[HSE06] C4Na2O8Zn (space group No. 2): calculated band gap = 5.09 eV
[PBE] LaNiZn (space group P-62m): net spin moment = 0.00 μB per atom
[PBE] potassium chlorate phase I: net spin moment = 0.00 μB per atom
[r²SCAN+rVV10] HfSnCl6 (space group R-3): crystallographic density Dx = 3.96 g/cm^3, ΔE vs. competing phases = 14 meV atom⁻¹, cohesive energy = 4.05 eV/atom
[r²SCAN+rVV10] KV2S4 (space group P2/m): V/N = 21.9 Å3/atom
[r²SCAN+rVV10 with independent particles and HSE06's gap] Cd2Cs3F7 (space group No. 139), gap: HSE06, wavelength: 589, thickness: 500: polarization anisotropy of the absorption onset = 0.07 eV, α(589 nm) = 0.00 per μm, ε∞ (IPA) = 2.43, Abbe number = 75.5
[r²SCAN+D4] 3R-NbSe2 (space group R3m): crystallographic density Dx = 6.09 g/cm^3, ΔE vs. competing phases = -57 meV atom⁻¹, density of states at the Fermi level = 0.35 per eV per atom [experiment: NbSe2 (P63/mmc): density = 6.28 g/cm³]
[r²SCAN+rVV10] thallium tetrathiophosphate (Tl3PS4) (space group No. 63), without spin polarization: E_f = -0.49 eV/atom
[r²SCAN] MgNb3O6 (space group No. 12): net spin moment = 0.10 μB per atom
[r²SCAN+rVV10] bismuth oxyselenide (Bi2O2Se) (space group No. 12): net spin moment = 0.00 μB per atom
[r²SCAN] Ge2In6O9Pt (space group No. 225): calculated band gap = 2.02 eV
[PBE] Li3ScCu3Al2 (space group P3m1): V/N = 14.9 Å3/atom
[HSE06] CrVO4-type VPO4 (space group Cmcm): calculated band gap = 3.18 eV
[PBE] LuPt4Si2 (space group No. 136): crystallographic density Dx = 14.48 g/cm^3, cohesive energy = 5.98 eV/atom, density of states at the Fermi level = 0.49 per eV per atom
[r²SCAN+U+rVV10] V3O5F (space group Pmn21): V/N = 10.1 Å3/atom
[r²SCAN] Ba2Br2O2Zn (space group No. 12): V/N = 25.1 Å3/atom
[r²SCAN+D4] trifluorosulfonium tetrafluoroborate ((SF3)(BF4)) (space group No. 160): crystallographic density Dx = 2.27 g/cm^3, ΔE vs. competing phases = 11 meV atom⁻¹
[HSE06] F6InThTl (space group No. 174): net spin moment = 0.00 μB per atom
[r²SCAN+rVV10] CsSe3Ta (space group No. 194): V/N = 29.7 Å3/atom
[HSE06+D3] PdPtBr4 (space group R-3): V/N = 26.2 Å3/atom
[r²SCAN+D4] GaSe3S3Br3 (space group C2/m): crystallographic density Dx = 3.28 g/cm^3, ΔE vs. competing phases = 25 meV atom⁻¹
[r²SCAN] IrLi3O6Sc (space group No. 5): net spin moment = 0.00 μB per atom
[HSE06] InK2NaP2 (space group No. 72): calculated direct gap Eg^dir = 1.81 eV, crystallographic density Dx = 2.80 g/cm^3, ΔE vs. competing phases = -59 meV atom⁻¹ [experiment: InK2NaP2 (phase not stated): density = 2.813 g/cm³ (orthorhombic, X-ray density)]
[r²SCAN+rVV10] Cl5F2InSc2 (space group No. 12): ΔE vs. competing phases = 11 meV atom⁻¹